r2SCAN+rVV10 run on MnNi₂Te₃ [P2₁/m] finished: calculated monolayer band gap = 0.00 eV
HSE06 run on AgAcCaTe₃ [P2₁/m], Ac-on-Ca antisite (Ac_Ca) finished: (+1/0) donor level above the valence band = 1.45 eV, donor ionization energy (+1/0) = 0.03 eV
r2SCAN run on MnNiSe₂ [P3̄m1], (101̄2) surface plane, Se-terminated, with NiMn beneath finished: specific surface energy = 0.61 J/m^2
r2SCAN run on M-yttrium orthoniobate, small electron polaron finished: polaron binding energy = 0.65 eV, trap level below the conduction band edge = 1.60 eV, lattice deformation energy = 0.95 eV, hopping activation energy Ea = 0.22 eV
HSE06 run on HfSiO4 [I41/amd], B on Si's site next to F on O's site finished: (+1/0) donor level above the valence band = 0.36 eV, donor ionization energy (+1/0) = 6.88 eV, (0/−2) transition level above the valence band = 6.50 eV, (0/−2) transition level below the conduction band = 0.74 eV
HSE06 run on rhombohedral lanthanum gallium oxide [R3̄c], substitutional Cl impurity at the O site (Cl_O) finished: (+1/0) donor level above the valence band = 5.47 eV, donor ionization energy (+1/0) = 0.00 eV
r2SCAN+U run on WCrF₆ [R3̄], (101̄4) surface plane, F-terminated, with F and CrWF₂ beneath finished: energy of filled surface states above the top of the valence band = 0.54 eV, onset of empty surface states below the bulk CB edge = 0.13 eV, mean in-plane tensile surface stress = -0.3 N/m
r2SCAN+rVV10 with HSE06 band edges run on ScPSe₃S [P1̄], substitutional F impurity at the S site (F_S), at the defect's most favorable μ limit finished: charge-state +1 formation energy (EF at the VB maximum) = 0.72 eV, charge-state 0 formation energy (EF at the VB maximum) = 1.40 eV, charge-state -1 formation energy (EF at the VB maximum) = 2.44 eV
r2SCAN run on strontium selenite [Pnma], (011) surface plane, O-terminated, with Sr beneath, from the bulk band edges finished: electron affinity χ = 1.84 eV
r2SCAN run on ZnNdAsO [P4/nmm], (100) surface plane, ZnNdAsO-terminated, with ZnNdAsO beneath, from the bulk band edges (remark: 4f levels left out) finished: electron affinity χ = 2.71 eV
r2SCAN run on Pb₈InRb₅ [R3̄m], (0001) surface plane, terminated by a half-occupied layer of Rb, with Pb beneath finished: mean in-plane tensile surface stress = -0.2 N/m
r2SCAN with HSE06 band edges run on Sn₃Zn₃Cu₆Se₄S₈ [Cm], substitutional Mg impurity at the Cu site (Mg_Cu), 4b site (0.34, 0.24, 0.67), under growth conditions most favorable to the defect finished: formation energy (EF = Eg/2) = 0.55 eV